DFT results

Task: estimate the transition-state theory on HSE06-D3(BJ)//r²SCAN+rVV10 result for the reaction [C4H9O3P]H* + MoO2Cl2 → [C4H9O3P]MoO2Cl* + HCl at a full inhibitor layer of butylphosphonic acid (bound by BuPO3H2 + OH* → PC4H10O3* + H2O; 3.4 per nm²), less one molecule per cell, on amorphous SiO2 surface bearing 4.1 OH groups per nm² (1.45 nm² cell, gas at 10 Pa) (remark: not checked against measurements; a chelated product may be lower; one patch of a glass that a learned potential made; the slab has a lower form; with estimated vibrations).
Answer: Arrhenius desorption energy E_des of the gaseous product, T = 400 °C 0.33 eV and log10 of the desorption rate constant of the gaseous product in s⁻¹ at 400 °C 12.6

Task: estimate the transition-state theory on rev-vdW-DF2//r²SCAN+rVV10 result for the reaction O-H* + Zr(NMe2)4 → O-Zr(NMe2)3* + HNMe2 (Zr(NMe2)4 = tetrakis(dimethylamido)zirconium) on amorphous HfO2 surface bearing 6.7 OH groups per nm² (1.19 nm² cell, gas at 10 Pa) (remark: not checked against measurements; an upper limit; one patch of a glass that a learned potential made; with estimated vibrations).
Answer: Arrhenius desorption energy E_des of the gaseous product, T = 250 °C 0.80 eV and log10 of the desorption rate constant of the gaseous product in s⁻¹ at 250 °C 11.5

Q: What does transition-state theory on rev-vdW-DF2//r²SCAN+rVV10 give for the reaction N-H* + SiHCl3 → N-SiHCl2* + HCl on a-Si3N4 slab terminated by NH2 (4.3 nm⁻²) and NH (4.3 nm⁻²) (1.16 nm² cell, gas at 10 Pa) (remark: not checked against measurements; its edge-sharing tetrahedra may be unusually reactive; one patch of a glass that a learned potential made; the adsorbed by-product has given its proton to another atom; the slab has a lower form)?
A: The Arrhenius desorption energy E_des of the gaseous product, T = 250 °C is 0.63 eV and the log10 of the desorption rate constant of the gaseous product in s⁻¹ at 250 °C is 10.4.

Q: What does transition-state theory on optB88-vdW//r²SCAN+rVV10 give for the reaction [C6H13S]* + MoCl5 → Cl* + [C6H13S]MoCl4 at a full inhibitor layer of hexanethiol (bound by HexSH + OH* → C6H13S* + H2O; 4.5 per nm²), less one molecule per cell, on amorphous Al2O3 surface bearing 7.2 OH groups per nm² (1.11 nm² cell, gas at 10 Pa) (remark: not checked against measurements; in the adsorbed product the ligand only bridges to the surface; one patch of a glass that a learned potential made; the separated products may be too high; the slab has a lower form; with estimated vibrations)?
A: The Arrhenius desorption energy E_des of the gaseous product, T = 400 °C is 1.83 eV and the log10 of the desorption rate constant of the gaseous product in s⁻¹ at 400 °C is 7.8.